DFT results

| Crystal | Space group | Case | Method | Result | observed |
|---|---|---|---|---|---|
| In2Sc4Y2PN | #139 | - | MS-B86bl | energy of formation -0.93 eV per atom | - |
| SbSeI | #186 | - | HSE06+D3(BJ) | theoretical smallest direct gap 1.599 eV; hole mass (harmonic mean over directions) 0.698 m_e | - |
| YNb3Al8 | R3m | - | PBEsol | elastic constant C33 208.1 GPa; elastic constant C44 94.53 GPa; Poisson's ratio (Hill average) 0.217; longitudinal speed of sound in a polycrystal 6.994 km/s; transverse speed of sound in a polycrystal 4.205 km/s; elastic Debye temperature 542.8 K | - |
| InO | I4/mmm | at 8 GPa | WC | theoretical smallest direct gap 1.079 eV | - |
| Cu2ZnGeTe4 | I-4 | -0.5% biaxial strain in the (110) plane | PET-OMat-S (machine-learned potential) | volume 27.8 Å³ per atom | - |
| K2ScInCl6 | R-3 | - | PBEsol | energy of formation -1.86 eV per atom | - |
| ordered Cd0.25Mg0.75Se | #166 | - | AM05 | theoretical band gap 0.99 eV | - |
| wurtzite BeSe | P63mc | +4.5% shear strain between [1-100] and [11-20] | evGW0@r²SCAN | theoretical smallest direct gap 5.270 eV | unstrained BeSe (zincblende, F-43m): smallest direct gap = 5.5 eV (direct gap at zone centre) |
| Hg2CuBSe4 | #82 | - | TM | energy of formation -0.09 eV per atom | - |
| tin lead telluride SnPb5Te6 | #162 | - | LDA | lowest optical phonon at the zone centre (negative if imaginary) 36.25 cm⁻¹ | - |
| ordered Ba1.5Sr0.5SiS4 | #5 | - | rev-vdW-DF2 | mean electron mass 1.05 electron masses | - |
| MgGeN2O8 | #12 | - | r2SCAN | density 3.732 g/cm³; mean distance to the nearest neighbour 1.470 Å; lattice constant a 7.462 Å; lattice constant b 4.858 Å; lattice constant c 6.209 Å; β of the conventional cell 90.41 ° | - |
| actinium aluminum fluoride AcAlF6 | #166 | under 8 GPa | HSE06 | theoretical smallest direct gap 10.35 eV | - |
| V6PtCd | Pm-3 | - | LDA | density of states within about 0.2 eV of the Fermi level 1.370 states/eV per atom | - |
| ordered Ge0.5Si0.5O2 | #9 | - | r²SCAN+D3(BJ) | volume 15.0 Å³ per atom | - |
| PbK2F2Cl2 | #139 | - | PBEsol | energy of formation -2.08 eV per atom | - |